| crystal | space group | method | result |
|---|---|---|---|
| manganese iron cyclotetraphosphate | C2/c | r²SCAN+U | 2p-projected electron count per O site in the occupied bands 4.9; DOS-weighted average of E − E_VBM over occupied O 2p states -4.90 eV |
| Y2Ni3 | Fdd2 | DFT-r2SCAN | 4d-projected electron count per Y site in the occupied bands 2.2; occupied Y 4d band centre relative to E_F -2.34 eV; 3d-projected electron count per Ni site in the occupied bands 8.9; occupied Ni 3d band centre relative to E_F -1.96 eV |
| InGaAl2S6 | C2/c | DFT-r2SCAN | 3p-projected electron count per Al site in the occupied bands 1.6; 3p-projected electron count per S site in the occupied bands 4.7; DOS-weighted average of E − E_VBM over occupied S 3p states -2.31 eV |
| TlGeF3 | P21/m | r²SCAN+rVV10 | 6s-projected electron count per Tl site in the occupied bands 1.9; DOS-weighted average of E − E_VBM over occupied Tl 6s states -2.80 eV; 6p-projected electron count per Tl site in the occupied bands 0.5; DOS-weighted average of E − E_VBM over occupied Tl 6p states -3.77 eV; 4s-projected electron count per Ge site in the occupied bands 1.5; DOS-weighted average of E − E_VBM over occupied Ge 4s states -4.53 eV |
| FeRhTeO6 | P42nm | r²SCAN+U | 3d-projected electron count per Fe site in the occupied bands 5.6; DOS-weighted average of E − E_VBM over occupied Fe 3d states -6.73 eV; 4d-projected electron count per Rh site in the occupied bands 7.2; DOS-weighted average of E − E_VBM over occupied Rh 4d states -2.36 eV; 5s-projected electron count per Te site in the occupied bands 0.8; DOS-weighted average of E − E_VBM over occupied Te 5s states -11.09 eV |
| WMo2Se2S4 | P-6m2 | r²SCAN+rVV10 | 5d-projected electron count per W site in the occupied bands 5.0; DOS-weighted average of E − E_VBM over occupied W 5d states -2.95 eV; 4d-projected electron count per Mo site in the occupied bands 5.1; DOS-weighted average of E − E_VBM over occupied Mo 4d states -3.78 eV; 4p-projected electron count per Se site in the occupied bands 4.2; DOS-weighted average of E − E_VBM over occupied Se 4p states -3.49 eV |
| VGa3 | I4/mmm | DFT-r2SCAN | 3d-projected electron count per V site in the occupied bands 4.1; occupied V 3d band centre relative to E_F -1.73 eV; 4s-projected electron count per Ga site in the occupied bands 1.0; occupied Ga 4s band centre relative to E_F -6.99 eV; 4p-projected electron count per Ga site in the occupied bands 2.1; occupied Ga 4p band centre relative to E_F -4.66 eV |
| calcium diazenide | C2/c | DFT-r2SCAN | 2p-projected electron count per N site in the occupied bands 3.8; occupied N 2p band centre relative to E_F -5.95 eV |
| Ni5Ti(PO4)6 | R3 | r²SCAN+U | 2p-projected electron count per O site in the occupied bands 5.0; occupied O 2p band centre relative to E_F -3.26 eV |
| C8H9IO2 | Cmc21 | r²SCAN+rVV10 | 5p-projected electron count per I site in the occupied bands 4.9; DOS-weighted average of E − E_VBM over occupied I 5p states -1.71 eV |
| CeNiSi2 | Cmcm | DFT-r2SCAN | 5d-projected electron count per Ce site in the occupied bands 2.6; occupied Ce 5d band centre relative to E_F -2.86 eV; 4f-projected electron count per Ce site in the occupied bands 1.1; occupied Ce 4f band centre relative to E_F -0.55 eV; 3d-projected electron count per Ni site in the occupied bands 8.8; occupied Ni 3d band centre relative to E_F -2.62 eV |
| CuGa3As2Se2 | P-4m2 | DFT-r2SCAN | 3d-projected electron count per Cu site in the occupied bands 9.8; DOS-weighted average of E − E_VBM over occupied Cu 3d states -1.81 eV; 4s-projected electron count per Ga site in the occupied bands 1.1; DOS-weighted average of E − E_VBM over occupied Ga 4s states -7.60 eV; 4p-projected electron count per Ga site in the occupied bands 1.8; 4s-projected electron count per As site in the occupied bands 1.4 |